r2SCAN run on tetragonal B2 C1 Ni2 Sr1 (I4/mmm, No. 139) finished: bulk modulus = 151 GPa
r2SCAN run on BaSr2Sc6Zr6Sb6S3 (Pmmn) finished: bulk modulus = 75 GPa
r2SCAN run on La2Mo6S9 (P-1) finished: bulk modulus = 70 GPa
r2SCAN run on orthorhombic Co2 Ga1 Sc6 (Immm, No. 71) finished: bulk modulus = 75 GPa
r²SCAN+rVV10 run on orthorhombic Al1 Cd1 Li1 Te3 (C222, No. 21) finished: bulk modulus = 36 GPa
r2SCAN run on ScBeAlC2 (P3m1) finished: bulk modulus = 183 GPa
r²SCAN+rVV10 run on KCo2Sb2 (I4/mmm) finished: bulk modulus = 32 GPa
r²SCAN+rVV10 run on trigonal Au1 Cs1 In2 S4 (P3̄m1, No. 164) finished: bulk modulus = 57 GPa
r2SCAN run on Sr2Ga2O5 (P21/c) finished: bulk modulus = 54 GPa
r²SCAN+rVV10 run on Hg3Cd8MoS12 (P1) finished: bulk modulus = 54 GPa
r2SCAN run on monoclinic Al2 Cd2 Cu3 Ga1 Se2 Te8 Zn2 (C2, No. 5) finished: bulk modulus = 53 GPa
r²SCAN+rVV10 run on triclinic Bi4 Rh4 Sb3 Sn1 (P1, No. 1) finished: bulk modulus = 104 GPa
r2SCAN run on tetragonal Ga4 Y1 Zr1 (I4̄m2, No. 119) finished: bulk modulus = 83 GPa
r2SCAN run on tetragonal Bi1 O3 Y1 (P4/nmm, No. 129) finished: bulk modulus = 52 GPa
r2SCAN run on tetragonal Se1 Te4 Zn5 (I4̄, No. 82) finished: bulk modulus = 52 GPa
r²SCAN+U run on trigonal Hf1 Mo5 O36 Y18 (P3̄, No. 147) finished: bulk modulus = 157 GPa
r2SCAN run on monoclinic As4 K1 Li2 Mn4 Rb1 (Cm, No. 8) finished: bulk modulus = 22 GPa
r²SCAN+rVV10 run on triclinic O1 S3 Si1 (P1, No. 1) finished: bulk modulus = 12 GPa
r2SCAN run on triclinic Hf1 Mo2 O20 Ti1 V4 (P1, No. 1) finished: bulk modulus = 38 GPa
r2SCAN run on orthorhombic Ag2 Ir3 Te9 (Cmcm, No. 63) finished: bulk modulus = 69 GPa
r2SCAN run on orthorhombic B1 Cu1 S2 (Pca2₁, No. 29) finished: bulk modulus = 122 GPa
r2SCAN run on triclinic B4 Ba2 O11 Sc2 (P1̄, No. 2) finished: bulk modulus = 107 GPa
r2SCAN run on trigonal Au1 Pb2 Rh1 (P3̄m1, No. 164) finished: bulk modulus = 85 GPa
r2SCAN run on orthorhombic C1 Si1 (Cmc2₁, No. 36) finished: bulk modulus = 217 GPa [measured: C1 Si1 (phase not stated): bulk modulus = 220 GPa (approximate)]